{"formula": "monoclinic TiMoAl6", "sg": "#12", "case": "neutral O interstitial (O_i), 24-atom cell, from the pure elements", "xc": "GGA-PBE", "defect formation energy [eV]": -1.8}
{"formula": "trigonal TaWS3Te", "sg": "#156", "case": "neutral missing W atom (v_W), 24-atom cell, from the pure elements", "xc": "PBE+D3(BJ)", "defect formation energy [eV]": 3.3}
{"formula": "tetragonal ordered Cd0.5Hg0.5S", "sg": "#115", "case": "neutral Hg-on-S antisite (Hg_S), 32-atom cell, from the pure elements", "xc": "r²SCAN", "defect formation energy [eV]": 3.0}
{"formula": "hexagonal Na4CaCS", "sg": "#187", "case": "neutral missing C atom (v_C), 28-atom cell, from the pure elements", "xc": "GGA-PBEsol", "defect formation energy [eV]": -1.0}
{"formula": "FeB-type TiSi", "sg": "Pnma", "case": "neutral H interstitial, 32-atom cell, Si-rich", "xc": "LDA", "remark": "doubtful: it includes the strain energy of another functional's geometry", "defect formation energy [eV]": -0.2}
{"formula": "Hf2ZrSnO8", "sg": "Fmm2", "case": "neutral Zr-on-Hf antisite, 24-atom cell, from the pure elements", "xc": "GGA-PBEsol", "remark": "doubtful: it relaxed to a cell whose proportions differ from the given one's by over 8%", "defect formation energy [eV]": 0.3}
{"formula": "monoclinic Cd3S2Se", "sg": "#8", "case": "neutral missing Se atom (v_Se) (site 1 of 2), 36-atom cell, from the pure elements", "xc": "r²SCAN", "remark": "doubtful: it includes the strain energy of another functional's geometry", "defect formation energy [eV]": 2.6}
{"formula": "kyanite (Al2SiO5)", "sg": "#2", "case": "neutral missing O atom (v_O) (site 5 of 10), 32-atom cell, from the pure elements", "xc": "PBE+D3", "remark": "doubtful: it includes the strain energy of another functional's geometry", "defect formation energy [eV]": 6.9}